First-principles data

Calculations on CaCoFeGe2 in I-4m2 with r²SCAN yield a theoretical band gap of 0.0 eV.
When In2S3 (β, I41/amd) is measured, the band gap is 2.1 eV (indirect). With HSE06+D3(BJ), we obtain for In2S3 in R-3m a theoretical band gap of 1.5 eV.
With HSE, we obtain for Al4As3Sb in R3m (-1% uniaxial strain along [0001]) a theoretical band gap of 1.3 eV.
Measurements on IrSn2 (Fm-3m) find a band gap of 0 eV (a metal, no gap). With LAK, we obtain for IrSn2 in Fm-3m a theoretical band gap of 0.0 eV.
Calculations on Au3MnNaTe4 in P-43m with r²SCAN yield a theoretical band gap of 0.0 eV.
Calculations on Al5N2P2Sb in R3m with r²SCAN yield a theoretical band gap of 0.0 eV.
With r²SCAN, we obtain for BeHg4S2Se3 in Imm2 a theoretical band gap of 0.0 eV.
Calculations on Ga2In2As3Sb in P3m1 with HISS (remark: doubtful) yield a theoretical band gap of 0.3 eV.